Relaxed structures from a DFT study of the aqueous cleavage of the Si-N bond of Si(NHSiH3)3-NH2 (a cluster model of silicon nitride) by water (helped by H2SO4); 3 further explicit waters, its parts already together

They can include metastable forms and fragments. Learned potentials proposed many of the starting structures.

An intermediate (24 H, 4 N, 8 O, 1 S and 4 Si atoms, singlet), relaxed in B3LYP-D4 in a continuum of water:
41
pbc="F F F"
Si -2.811 -0.693 2.343
N -2.433 0.044 0.813
Si -0.88 0.368 0.158
N 0.143 1.72 0.399
Si 0.397 3.284 -0.305
N -0.226 -0.953 -0.983
Si -1.29 -2.405 -1.232
N -1.703 1.192 -1.443
O 3.678 1.399 0.461
O 1.1 -1.873 3.099
S 1.256 -0.961 1.971
O 1.959 0.275 2.343
O -0.188 -0.559 1.559
O 1.86 -1.598 0.793
O 3.124 0.724 -2.14
O -0.26 -4.281 2.594
O 0.613 0.645 -3.157
H -2.215 0.014 3.502
H -2.435 -2.124 2.416
H -4.29 -0.605 2.467
H -3.248 0.404 0.319
H 0.776 1.577 1.191
H -0.902 3.944 -0.596
H 1.157 3.236 -1.579
H 1.159 4.092 0.676
H 0.053 -0.532 -1.901
H -0.554 -3.304 -2.143
H -2.538 -1.913 -1.845
H -1.508 -3.018 0.088
H -2.154 2.092 -1.242
H -2.44 0.606 -1.85
H 3.075 1.012 1.134
H 3.672 2.352 0.637
H 0.669 -1.287 -0.564
H -1.022 1.344 -2.203
H 3.276 0.992 -1.199
H 3.773 1.227 -2.653
H -1.082 -3.985 2.172
H 0.222 -3.447 2.781
H 0.671 0.266 -4.047
H 1.547 0.727 -2.833
